First-principles data

1. N on O's site in amorphous Ga-Zn oxide (Ga:Zn = 1:5), at an O site originally bonded to Ga at 1.84 Å, Zn at 1.96 Å, Zn at 2.06 Å, Zn at 2.15 Å: HSE06 (relaxed in HSE06) (remark: a learned potential made the glass; not checked against measurements, and a related check on crystals missed; one site in one model) energy of reaction of ½N2 with the oxygen vacancy of charge 0 to give a filled site of charge -1 (Fermi level at the bottom of the conduction band, negative if energetically favourable) -0.30 eV, energy of reaction of ½N2 with the oxygen vacancy of charge +2 to give a filled site of charge -1 (Fermi level at the bottom of the conduction band, negative if energetically favourable) -2.06 eV
2. Cl on O's site in amorphous In-Ga-Zn oxide (In:Ga:Zn = 2:3:1), at an O site originally bonded to Ga at 1.83 Å, In at 2.01 Å, In at 2.33 Å: HISS (remark: a learned potential made the glass; not checked against measurements; one site in one model) energy of reaction of ½Cl2 with the oxygen vacancy of charge 0 to give a filled site of charge +1 (Fermi level at the bottom of the conduction band, negative if energetically favourable) -0.20 eV, energy of reaction of ½Cl2 with the oxygen vacancy of charge +2 to give a filled site of charge +1 (Fermi level at the bottom of the conduction band, negative if energetically favourable) -2.66 eV
3. N on O's site in amorphous InGaZnO4, mean over 4 sites with 3 In + 1 Zn around the replaced O: HSE06 (remark: a learned potential made the glass; not checked against measurements, and a related check on crystals missed) energy of reaction of ½N2 with the oxygen vacancy of charge 0 to give a filled site of charge -1 (Fermi level at the bottom of the conduction band, negative if energetically favourable) 0.45 eV, energy of reaction of ½N2 with the oxygen vacancy of charge +2 to give a filled site of charge -1 (Fermi level at the bottom of the conduction band, negative if energetically favourable) -0.50 eV
4. F on O's site in amorphous In-Ga-Zn oxide (In:Ga:Zn = 4:2:3), at an O site originally bonded to Ga at 1.85 Å, In at 2.09 Å, In at 2.14 Å: HSE06 (remark: a learned potential made the glass; not checked against measurements; one site in one model) energy of reaction of ½F2 with the oxygen vacancy of charge 0 to give a filled site of charge +1 (Fermi level at the bottom of the conduction band, negative if energetically favourable) -4.61 eV, energy of reaction of ½F2 with the oxygen vacancy of charge +2 to give a filled site of charge +1 (Fermi level at the bottom of the conduction band, negative if energetically favourable) -4.51 eV